Calculated properties

Q: What does r2SCAN with a full core hole give for an O atom (of a hydroxyl; neighbours In at 2.06 Å (which has 5 O), In at 2.10 Å (6 O); H at 0.988 Å; 0.99 Å from the defect) at interstitial H (charge +1; as a hydroxyl; nearest metals In at 2.6 Å, In at 2.6 Å, Ga at 2.8 Å, Zn at 3.1 Å and In at 3.1 Å) in amorphous InGaZnO4 with a low mass density of 5.53 g cm⁻³ (1 eV broadening, energies calibrated against the measured ZnO peak) (remark: such values missed their lab check; a learned potential made the glass; includes a lasting rearrangement of the glass)?
A: The O K-edge XANES onset energy at σ = 0.25 Mb is 533.02 eV, the E_centroid (O K-edge XAS, 528–548 eV) is 539.47 eV, the O K-edge XAS peak position (1st of 4 peaks) is 537.4 eV, the photon energy of O K-edge absorption peak 2 of 4 is 539.3 eV, the position of the 3rd of 4 oxygen K-edge X-ray absorption peaks is 543.7 eV and the energy of the 4th of 4 peaks in the oxygen K-edge X-ray absorption spectrum is 546.9 eV.